DFT results

Formula	Space group	Case	Functional	Remark	Result
tetragonal BaAu2AgGa	I-4m2	-	GGA-PBEsol	-	computed band gap 0.00 eV
triclinic HfZr2Pd4As4	P1	V_As⁰ defect (site 2 of 4), 33-atom cell	r²SCAN	-	density of electronic states g(E) within roughly 0.4 eV on either side of the Fermi level 0.299 states/eV per atom
tetragonal ScAu4	I4/m	-	GGA-PBEsol	-	density of electronic states g(E) within roughly 0.2 eV on either side of the Fermi level 0.274 states/eV per atom
In2Al2P3As	Fmm2	Sn substituting for As, 1 in 4	r²SCAN	-	lattice constant a 8.033 Å; cell parameter along the b axis 8.200 Å; unit-cell parameter c 11.63 Å; average of the 4 shortest interatomic distances from the doping site 2.684 Å; relative variation of the volume per atom 1.577 %
Be2SeTe	P-4m2	neutral Be interstitial, 32-atom cell, from the pure elements	MS1	doubtful: it includes the strain energy of another functional's geometry	E_form 4.47 eV
orthorhombic AgCNTe	Pnnm	-	GGA-PBEsol	-	E_f 0.43 eV per atom
cubic RuFeRhGa	F-43m	(110) facet, 6.3 Å film	WC	-	density of electronic states g(E) within roughly 0.2 eV on either side of the Fermi level 1.043 states/eV per atom; spin polarization around the Fermi energy 9.04 %; largest atomic spin magnetic moment 3.077 μB
cubic RhIn2	Fm-3m	(311) facet, 11.4 Å film	GGA-PBEsol	-	work function 4.17 eV
orthorhombic TlCdZrF7	Cmcm	Tl_Zr⁰ defect, 40-atom cell	GGA-PBEsol	-	net spin magnetic moment per cell 0.979 μB; largest atomic spin magnetic moment 0.171 μB
tetragonal FePtPdCu	I-4m2	V_Pd⁰ defect, 32-atom cell	GGA-PBEsol	-	density of electronic states g(E) within roughly 0.4 eV on either side of the Fermi level 0.603 states/eV per atom; spin polarization around the Fermi energy -46.00 %; net spin magnetic moment per cell 30.61 μB; largest atomic spin magnetic moment 3.219 μB
monoclinic SrRhBi	P21/m	-	r²SCAN	-	mean atomic volume 30.1 Å³ per atom
trigonal ordered Hf0.5Zr0.5As0.5P0.5	P-3m1	Ti_Hf defect, 1 in 8	r²SCAN	-	lattice constant a 3.729 Å; unit-cell parameter c 12.60 Å; average of the 6 shortest interatomic distances from the doping site 2.614 Å; relative variation of the volume per atom -0.702 %